First-principles data

We ran SCAN+rVV10 on In2Si2O7 in Fd-3m (at 10 GPa) and found that its electron band mass is 0.31 m_e.

We ran DFT-r2SCAN on monoclinic S1 Se1 Te2 Zn4 in Cm, monoclinic and found that its electron band mass is 0.16 m_e.

We ran DFT-PBEsol on Na3Ba3Sb2Bi in P-62m (at 3 GPa) and found that its electron band mass is 0.20 m_e.

We ran rVV10 on triclinic C6H8B2O4 in P-1, triclinic and found that its electron band mass is 1.61 m_e.

We ran DFT-PBEsol on rhombohedral Hg1 K3 P2 Rb1 in R3m, rhombohedral and found that its electron band mass is 0.29 m_e.

We ran rSCAN on orthorhombic BeSiN2 in Pna21 (-0.75% biaxial strain in the (001) plane) and found that its electron band mass is 0.47 m_e.

When monoclinic C3 Si2 in C2/m, monoclinic ([100] axis strained by +2%, remaining dimensions unchanged) is calculated with GFN1-xTB (tight binding), the electron band mass is 1.28 m_e.

We ran DFT-PBEsol on SrCF in C2/m (-3% biaxial strain in the (001) plane) and found that its electron band mass is 0.86 m_e.

When Sn2LaTaO6 in R-3 is calculated with AM05, the electron band mass is 0.46 m_e.

When tetragonal carbon dioxide (CO2) in P42/mnm, tetragonal (at 8 GPa) is calculated with rev-vdW-DF2, the electron band mass is 0.94 m_e.

We ran DFT-HSE06 on monoclinic ordered TlBr0.8I0.2 in C2/m, monoclinic (remark: doubtful) and found that its electron band mass is 0.31 m_e.

We ran DFT-PBEsol on trigonal Li2 Se1 Ta2 Te3 in P3m1, trigonal and found that its electron band mass is 0.41 m_e.

We ran DFT-r2SCAN on monoclinic Be2 Bi1 Ge2 P3 in C2, monoclinic and found that its electron band mass is 0.30 m_e.

When ScHI2 in R3m is calculated with HSE06+D3, the electron band mass is 0.97 m_e.

When rhombohedral In2 O6 Pb1 Sn1 in R-3, rhombohedral (at 1.5 GPa) is calculated with DFT (LDA), the electron band mass is 0.28 m_e.

When trigonal Cl2 O6 P2 Zr1 in P-3m1, trigonal is calculated with HSE06+D3(BJ), the electron band mass is 1.24 m_e.

When Mg3ZnSTe3 in R3m is calculated with DFT-PBEsol, the electron band mass is 0.18 m_e.

When rhombohedral As2 Bi2 Se3 Te3 in R3m, rhombohedral is calculated with r2SCAN+rVV10, the electron band mass is 0.15 m_e.

We ran DFT-r2SCAN on orthorhombic C2 Si1 Ti1 in Pmc21, orthorhombic and found that its electron band mass is 0.96 m_e.

We ran LAK on SrTl2Se2O8 in R-3m and found that its electron band mass is 0.90 m_e.

When monoclinic Ag1 Cl2 F4 Fr1 Sn1 in C2, monoclinic is calculated with DFT-r2SCAN, the electron band mass is 0.61 m_e.

In experiments on unstrained SiC (α, P63mc), the electron mass is 0.6 m_e (averaged effective mass). We ran GFN1-xTB (tight binding) on trigonal silicon carbide (SiC) in P3m1, trigonal (biaxial ε∥ = -1%, (11-20) plane) and found that its electron band mass is 0.61 m_e.

We ran TASK on monoclinic Mg1 Pb2 S4 Zn1 in Pm, monoclinic (in the unit cell of Pb2MgZnSe4) (remark: doubtful: a control may not isolate what it is meant to, or may not be quite as described) and found that its electron band mass is 0.65 m_e.

We ran r2SCAN+D4 on triclinic C18H10Cl2O2S2 in P-1, triclinic (at 4.5 GPa) (remark: doubtful: the cell isn't fully relaxed) and found that its electron band mass is 4.30 m_e.